Calculated properties

HSE12 predicts that the (110) cubic Pd2AgSn surface (space group Fm-3m, No. 225) (slab thickness = 6.8 Å) has a theoretical electronic band gap of 0.00 eV.

GGA-PBEsol gives the (001) tetragonal SnGe2 surface (space group I4_1/amd, No. 141) (4.5 Å thick hydrogen-passivated film) an ionization potential of 5.21 eV.

rVV10 gives trigonal Ga5Al3TeSe7 (space group P3m1, No. 156) an elastic constant C13 of 11.88 GPa, an elastic constant C33 of 37.47 GPa, an elastic constant C44 of 8.46 GPa and a ν (Hill average) of 0.265.

HSE gives rhombohedral In12Se3S (space group R-3m, No. 166) a mean atomic volume of 26.7 A^3/atom.